{"formula": "Mg2TeSe", "sg": "P4/nmm", "case": "2 + 2 superlattice", "xc": "PBEsol", "remark": "doubtful", "mean clamped-ion dielectric constant": 7.807, "zero-frequency electronic refractive index (directional average)": 2.794}
{"formula": "Rb3Sc3TeSe5", "sg": "Cm", "xc": "r2SCAN", "mean clamped-ion dielectric constant": 5.944, "zero-frequency electronic refractive index (directional average)": 2.438}
{"formula": "Cs2Ac2SeS3", "sg": "Pm", "xc": "r2SCAN", "mean clamped-ion dielectric constant": 4.199, "zero-frequency electronic refractive index (directional average)": 2.049}
{"formula": "MgCdHf2O6", "sg": "Amm2", "xc": "r2SCAN", "mean clamped-ion dielectric constant": 4.338, "zero-frequency electronic refractive index (directional average)": 2.083}